Simulation summary

## TiTaNbC3 [P-3m1], P-3m1 ordered phase, 33% dissimilar pairs
SevenNet-0 (machine-learned potential) results
formation enthalpy: -0.72 eV per atom

## Sr2SnTiO6 [Pmm2]
PBE results
formation enthalpy: -2.66 eV per atom

## ZrTa2N3 [I4/mmm]
MS2 results
remark: doubtful: it includes the strain energy of another functional's geometry
formation enthalpy: -1.20 eV per atom

## Mg2Co3Ni3C2 [Pmmm]
PET-OMat-S (machine-learned potential) results
formation enthalpy: -0.13 eV per atom

## wolframite-type ScNbO4 [P2/c]
PBE results
remark: doubtful: it includes the strain energy of another functional's geometry
formation enthalpy: -3.06 eV per atom

## HfZr3Se8 [C2/c]
PBE results
formation enthalpy: -1.23 eV per atom

## HfWTe8 [P422]
RPBE results
formation enthalpy: -0.22 eV per atom

## La2ZnSiO6 [P4/mmm]
PBE results
remark: doubtful: it includes the strain energy of another functional's geometry
formation enthalpy: -2.63 eV per atom